First-principles data

At the r²SCAN + T-matrix and Boltzmann transport level, Ta on C's site in 3C-SiC (F-43m) (charge +1, Ta relaxed off the site, no free-carrier scattering, 1e20 defects/cm³) (remark: this method missed its lab check on dopants that give free carriers; the defect's scattering is probably a little low; may not be converged in the phonon mesh) shows a drop in κ_lat at T = 300 K of 74 % and a defect contribution to the thermal resistivity at 300 K of 5.7 m K/kW.